formula; space group; case; theory; remark; specific surface energy [J/m²]
LuBiO4; C2/c, #15; (010)-oriented surface, 5.5 Å thick; r2SCAN; -; 1.40
MoRhCo2; P3m1, #156; (11-20)-oriented surface, 8.0 Å thick; LDA; doubtful: it includes the strain energy of another functional's geometry; 3.04
Zr2TiN; Immm, #71; (100)-oriented surface, 9.9 Å thick; HSE06; doubtful: it includes the strain energy of another functional's geometry; 2.40
Cs5CuAs2; R-3m, #166; (10-10)-oriented surface, 5.3 Å thick; HSE06; doubtful: it includes the strain energy of another functional's geometry; 0.18
SrCuCrAs2; I-4m2, #119; (100)-oriented surface, 6.0 Å thick; r2SCAN+rVV10; doubtful: it includes the strain energy of another functional's geometry; 1.24
Ti3VCN3; R3m, #160; (11-20)-oriented surface, 4.4 Å thick; PET-OMAD-S (machine-learned potential); -; 3.18
Ir2In3; P-3m1, #164; (0001)-oriented surface, 22.0 Å thick; WC; doubtful: it includes the strain energy of another functional's geometry; 1.12
Ag3Cu; P4/nmm, #129; (100)-oriented surface, 4.3 Å thick; r2SCAN; -; 1.20
Rb2KAt3; P-3m1; (11-20) surface, 5.2 Å film; r2SCAN; -; 0.16
Ag3Zn3Al2; C2/m; (010) surface, 11.4 Å film; SCAN+rVV10; doubtful: it includes the strain energy of another functional's geometry; 1.05
Ag2CdSiS3Se; Cm, #8; (010)-oriented surface, 11.7 Å thick; MS0; doubtful: it includes the strain energy of another functional's geometry; 0.35
Mn3Cu4Ge2; P-62m, #189; (10-10)-oriented surface, 6.0 Å thick; PBEsol; -; 1.53
LaPdZn2Si; Imm2, #44; (010)-oriented surface, 8.6 Å thick; HISS; doubtful: it includes the strain energy of another functional's geometry; 1.15
CaZnAs; C2/m, #12; (010)-oriented surface, 4.2 Å thick; PBEsol; -; 0.74
Mg2In3; R-3m, #166; (10-11)-oriented surface, 11.5 Å thick; LDA; doubtful: it includes the strain energy of another functional's geometry; 0.68
In4N3As; P3m1; (11-20) surface, 3.7 Å film; r2SCAN+D3(BJ)-ATM; doubtful: it includes the strain energy of another functional's geometry; 0.76